Relaxed structures from a DFT study of a free-standing (101) film of 8 cation layers cut from polar orthorhombic (Pca21) ZrO2; polar axis c, with 1 H2O taken up on each face per 37 Å² cell

They can include metastable forms, forms that only their symmetry keeps from distorting, and reference structures, such as a clean host or a free molecule. Many lattices were held, and may come from another functional. Learned potentials proposed many of the starting structures, and made any amorphous part.

A film (4 H, 34 O and 16 Zr atoms), relaxed in r2SCAN+rVV10:
54
Lattice="5.0622 0 0 0 7.3253 0 0 0 31.9" pbc="T T F"
H 0.67 1.06 7.001
O 0.823 0.321 7.588
H 3.029 2.363 8.718
O 2.285 2.119 9.314
O 4.614 2.935 9.25
O 2.422 5.642 9.397
Zr 1.355 0.049 9.451
Zr 1.029 4.08 9.819
O 5.053 5.882 9.886
O 0.395 1.044 11.048
Zr 3.764 2.137 11.043
O 2.75 0.203 11.179
O 2.457 3.88 11.279
Zr 3.631 5.631 11.315
O 4.996 3.892 11.658
O 4.775 6.448 12.866
Zr 1.367 0.314 12.95
O 2.799 2.08 12.953
O 2.366 5.627 13.105
Zr 1.427 3.69 13.249
O 0.316 1.967 13.654
O 2.408 0.268 14.743
O 0.273 4.498 14.749
Zr 3.746 5.766 14.794
Zr 3.775 1.845 15.012
O 2.699 3.698 14.976
O 4.861 0.042 15.473
O 4.915 2.515 16.591
O 2.696 5.753 16.555
Zr 1.379 3.867 16.698
O 2.483 1.78 16.811
Zr 1.359 0.007 16.852
O 0.293 5.494 17.349
O 2.622 3.842 18.286
O 0.3 0.617 18.498
Zr 3.783 1.964 18.491
Zr 3.836 5.44 18.736
O 2.767 7.26 18.68
O 4.984 3.545 19.099
O 2.621 2.05 20.236
Zr 1.457 0.046 20.364
O 2.357 5.316 20.405
O 4.893 5.974 20.49
Zr 1.222 3.564 20.695
O 0.232 1.501 21.099
O 2.723 0.083 21.983
O 4.881 3.782 22.074
Zr 3.628 5.397 22.18
Zr 3.693 1.977 22.279
O 2.452 3.629 22.443
O 4.443 6.12 23.783
O 4.211 1.552 24.136
H 4.409 7.008 24.178
H 4.495 2.058 24.899

A film (4 H, 34 O and 16 Zr atoms), relaxed in r2SCAN+rVV10:
54
Lattice="5.0622 0 0 0 7.3253 0 0 0 31.4" pbc="T T F"
H 4.953 0.064 7.01
O 0.398 0.626 7.599
H 4.698 2.199 8.233
O 4.634 2.901 8.911
O 2.434 5.743 9.074
Zr 1.282 0.068 9.328
O 2.158 2.039 9.473
Zr 1.245 4.036 9.525
O 0.006 5.691 9.533
O 5.007 0.6 10.819
Zr 3.665 2.138 10.882
O 2.578 4.109 11.06
Zr 3.789 5.798 11.066
O 2.505 0.078 11.198
O 0.062 3.701 11.263
O 2.655 2.208 12.705
O 5.052 5.982 12.676
Zr 1.304 0.253 12.937
Zr 1.339 3.83 12.962
O 2.508 5.581 13.128
O 0.177 1.927 13.219
O 2.59 0.391 14.538
O 0.036 4.101 14.561
Zr 3.851 2.035 14.732
Zr 3.829 5.707 14.698
O 2.556 3.656 14.874
O 0.055 7.317 14.912
O 0.053 2.194 16.382
O 2.618 5.854 16.37
Zr 1.339 0.152 16.526
Zr 1.33 3.823 16.564
O 2.605 1.772 16.681
O 0.11 5.478 16.79
O 2.776 3.895 18
O 0.151 0.335 18.2
Zr 3.845 1.962 18.334
Zr 3.846 5.598 18.366
O 2.699 0.005 18.507
O 0.125 3.591 18.608
O 2.467 2.128 19.961
Zr 1.373 0.078 20.08
O 2.337 5.374 20.107
O 4.89 5.906 20.229
Zr 1.15 3.702 20.381
O 5.025 1.557 20.516
O 2.609 0.129 21.72
O 4.798 3.772 21.762
Zr 3.585 2.027 21.932
Zr 3.572 5.429 21.878
O 2.371 3.686 22.162
O 4.474 6.174 23.421
O 4.306 1.564 23.726
H 4.482 7.076 23.793
H 4.756 2.089 24.39

A film (4 H, 34 O and 16 Zr atoms), relaxed in r2SCAN+rVV10:
54
Lattice="5.0622 0 0 0 7.3253 0 0 0 32.2" pbc="T T F"
H 1.783 3.776 7.018
O 1.591 4.231 7.839
H 1.946 6.069 7.884
O 2.016 6.957 8.277
O 4.983 2.091 9.526
Zr 1.164 3.776 9.716
Zr 1.14 0.401 9.832
O 2.36 2.04 9.885
O 0.26 5.718 10.06
O 2.829 4.293 10.822
Zr 3.768 2.146 11.284
O 2.5 0.007 11.485
Zr 3.939 5.789 11.553
O 5.016 0.492 11.685
O 0.224 3.551 11.732
O 2.921 2.571 13.118
O 0.097 5.698 13.193
Zr 1.335 0.065 13.365
O 2.606 5.449 13.383
Zr 1.274 3.809 13.509
O 0.507 1.847 13.987
O 3.084 0.331 14.527
Zr 3.819 2.129 15.128
Zr 3.834 5.687 15.055
O 0.028 4.006 15.221
O 0.562 6.829 15.345
O 2.556 3.798 15.398
O 0.026 1.886 16.806
O 3.093 6.179 16.859
O 2.56 1.677 16.984
Zr 1.287 3.554 17.076
Zr 1.301 7.323 17.151
O 0.552 5.353 17.678
O 3.035 3.836 18.222
Zr 3.804 1.875 18.696
O 0.073 0.234 18.822
Zr 3.865 5.618 18.838
O 2.626 7.31 19.009
O 0.387 3.113 19.086
O 2.749 2.127 20.473
O 2.484 5.191 20.519
O 5.03 5.677 20.718
Zr 1.407 7.22 20.652
Zr 1.236 3.538 20.92
O 0.294 1.389 21.382
O 2.785 7.289 22.15
O 4.89 3.641 22.317
Zr 3.672 5.283 22.371
Zr 3.692 1.905 22.487
O 2.452 3.592 22.676
O 4.553 6.051 23.924
H 4.484 6.938 24.318
O 4.122 1.45 24.365
H 4.318 1.91 25.182
